V$_{3}$W$_{3}$Ge$_{2}$ in R32, rhombohedral, (10$\bar{1}$0) facet, t$_{film}$ = 7.9 Å | r²SCAN | electronic density of states near the Fermi level (within about 0.2 eV): 0.701 states/eV per atom
BaMn$_{2}$Bi$_{2}$ in I4/mmm, tetragonal, (100) facet, t$_{film}$ = 4.5 Å | HSE12 (remark: not the ground state) | electronic density of states near the Fermi level (within about 0.2 eV): 0.190 states/eV per atom | spin polarization near E$_{F}$: 23.34 % | maximum local spin moment: 4.576 Bohr magnetons
Ru$_{4}$FeIr$_{4}$ in I4/mmm, tetragonal, (110) facet, t$_{film}$ = 11.3 Å | HSE | electronic density of states near the Fermi level (within about 0.2 eV): 0.639 states/eV per atom | spin polarization near E$_{F}$: -8.27 % | maximum local spin moment: 3.524 Bohr magnetons
Y$_{2}$NiZn in P4/mmm, tetragonal | mBEEF | electronic density of states near the Fermi level (within about 0.2 eV): 0.596 states/eV per atom | avg. Fermi velocity v$_{F}$: 4.830 10⁵ m/s
BaAu$_{2}$GaGe in P4/nmm, tetragonal, (100) facet, t$_{film}$ = 9.2 Å | HSE | electronic density of states near the Fermi level (within about 0.2 eV): 0.420 states/eV per atom
Ti$_{2}$NbB$_{4}$ in Immm, orthorhombic, (010) facet, t$_{film}$ = 8.1 Å | r²SCAN | electronic density of states near the Fermi level (within about 0.2 eV): 0.471 states/eV per atom
MgRuRhSi in F$\bar{4}$3m, cubic, (110) facet, t$_{film}$ = 6.3 Å | HSE (remark: doubtful) | electronic density of states near the Fermi level (within about 0.2 eV): 0.339 states/eV per atom
Ba5AuAg4 in P4/mmm, (110) surface, 11.3 Å film | HISS | electronic density of states near the Fermi level (within about 0.2 eV): 0.880 states/eV per atom